DFT results

Within r²SCAN+rVV10 on rescaled PBEsol geometries, the step along [01-1] (that of faces tilted towards (111)) on the (211) surface of W (Im-3m) (unreconstructed, one layer high) (remark: this method missed its lab check; not converged with the slab's thickness or the k-mesh; run without spin, though a magnetic state lies lower; depends on the convention for the terraces' area, here their perpendicular projection) is found to have a step energy per unit length normalized to that of the step along [-111] of 1.26 and an E_step per unit length (extrapolated to L → ∞ from terrace widths L = 6.4–14.6 Å) of 107.2 meV/Å.